Simulation summary

According to PBE, the (100) surface of TiSi (space group Cmmm) (10.9 Å film) has a D(E) averaged from about 0.2 eV below to about 0.2 eV above EF of 0.635 states/eV per atom.
According to WC, the (111) surface of vacancy-ordered double perovskite Cs₂ZrI₆ (film 6.7 angstroms in thickness) has an IP of 5.68 eV.
At the PW91 level, orthorhombic CsKTe₃ (space group Cmc2₁, no. 36) (remark: doubtful: it includes the strain energy of another functional's geometry) shows a formation energy per atom of -0.83 eV/atom.
According to PBEsol, Ta2NbC3 (space group I4/mmm) has a cell length a of 3.142 Å and a lattice constant c of 13.35 Å.
At the LAK level, a neutral S-on-Sb antisite in NiSbS (space group P213) (24-atom cell) shows a D(E) averaged from about 0.4 eV below to about 0.4 eV above EF of 0.491 states/eV per atom.
According to r²SCAN+rVV10, Cd substituting for Al in Sc2InAlO6 (space group R3) (1 in 4) (remark: doubtful: it includes the strain energy of another functional's geometry) has an energy of substitution of 7.19 eV.
At the optB86b-vdW level, a neutral Si vacancy (next to 2 Ge, 3 Mo, 3 Si and 2 W) in W2MoGe2Si4 (space group Fmm2) (27-atom cell, from the pure elements) (remark: doubtful: it includes the strain energy of another functional's geometry) shows an energy of formation of 2.43 eV.
According to PBEsol, BaPbLaPO6 (space group F-43m) has a maximum phonon frequency at Γ (simulation cell) of 779.1 1/cm.
In experiments on Ga0.75In0.25Sb (alloy, F-43m), the band gap is 0.5 eV (polycrystal, 300 K, electrical and optical). At the rev-vdW-DF2 level, cubic InGa₃Sb₄ (space group P4̄3m, no. 215) shows a theoretical E_gap of 0.00 eV.
At the Stillinger-Weber (force field) level, cubic ZnCd₃S₄ (space group P4̄3m, no. 215) shows a formation energy referenced to the F4̄3m phases of CdS and ZnS of 16.88 meV/atom.
At the PBEsol level, the (112̄0) surface of trigonal MgZnO₂ (space group P3m1, no. 156) (film 9.9 angstroms in thickness) shows an IP of 5.86 eV.
At the PET-MAD-S 1.6 (machine-learned potential) level, the (11-20) surface of WC-type NbN (space group P-6m2) (8.8 Å film) shows a surface formation energy of 3.32 J m⁻².